Within PBEsol on HSE06 geometries, Ir on Al's site in alpha-Al2O3 (R-3c) (charge +3, spin 3/2, about C3 symmetry, nucleus: Ir with 6 O at 1.87 to 1.94 Å, part of the defect and with the most spin) (remark: transition-metal guests' couplings missed their lab check; much of the isotropic part may be the PAW potential's error; the PAW potential made test molecules' isotropic parts too large; the orbital term is left out, and may be large; the isotropic part lacks core polarization) is found to have an isotropic hyperfine constant a$_{iso}$ of iridium-193 of -44.4 MHz.
Within DD-PBE0 on HSE06 geometries, an Ir$_{\mathrm{Si}}$ center in beta-Si$_{3}$N$_{4}$ (charge -2, spin 1/2, about C1 symmetry, nucleus: Ir with 5 N at 2.01 to 2.43 Å, part of the defect and with the most spin) (remark: transition-metal guests' couplings missed their lab check; the ground state is unsure; much of the isotropic part may be the PAW potential's error; the PAW potential made test molecules' isotropic parts too large; the orbital term is left out, and may be large; the isotropic part lacks core polarization) is found to have an isotropic hyperfine constant a$_{iso}$ of iridium-193 of 0.79 MHz.
Within DD-PBE0 on HSE06 geometries, an Ir$_{\mathrm{Si}}$ center in α-quartz SiO$_{2}$ (charge -1, spin 1, about C2 symmetry, nucleus: Ir with 4 O at 1.94 to 1.95 Å, part of the defect and with the most spin) (remark: transition-metal guests' couplings missed their lab check; much of the isotropic part may be the PAW potential's error; the PAW potential made test molecules' isotropic parts too large; the orbital term is left out, and may be large; the isotropic part lacks core polarization) is found to have an isotropic hyperfine constant a$_{iso}$ of iridium-193 of -95.2 MHz.
Within DD-PBE0 on HSE06 geometries, an Ir$_{\mathrm{Sn}}$ center in tetragonal rutile SnO$_{2}$ (charge +1, spin 1, about D2h symmetry, nucleus: Ir with 6 O at 1.94 to 1.97 Å, part of the defect and with the most spin) (remark: transition-metal guests' couplings missed their lab check; much of the isotropic part may be the PAW potential's error; the PAW potential made test molecules' isotropic parts too large; the orbital term is left out, and may be large; the isotropic part lacks core polarization) is found to have an isotropic hyperfine constant a$_{iso}$ of iridium-193 of -86.4 MHz.